DFT results

DFT-r2SCAN gives the Frank partial of vacancy type in gallium arsenide (space group F-43m, no. 216) (b = 1/3⟨111⟩, line direction ⟨110⟩, stacking fault on (111), lowest-energy core structure found, dislocation dipole array with core separation 18 Å) (remark: not checked against measurements) a shortest Ga-As bond length at the Ga core of 2.38 angstrom, a longest Ga–As bond length in the Ga dislocation core of 2.72 angstrom, a d_min(Ga-Ga) at the Ga core of 2.40 angstrom and a largest Ga–Ga bond distance at the Ga core of 2.47 angstrom.